DFT results

formula; system; theory; remark; preferred charge state for a Fermi level at the valence band top of amorphous InGaZn₄O₇ [e]; defect charge state with the Fermi level at the conduction band edge of amorphous InGaZn₄O₇ [e]
an O vacancy near the interface of amorphous Al2O3 on amorphous InGaZn4O7; 5.0 Å into the amorphous InGaZn4O7 from interface 2, at a site bonded to 1 Ga + 3 In + 1 Zn; HISS; "one site in one model; shallow levels aren't counted; a lower structure may be missing"; 2; 0.00
nitrogen substituting for oxygen near the interface of amorphous HfO₂ on amorphous InGaZn₄O₇; z = 6.7 Å into amorphous InGaZn₄O₇, with z = 0 at interface 1; r²SCAN; "one site in one model; shallow levels aren't counted; includes a wider rearrangement of the stack"; 3; -1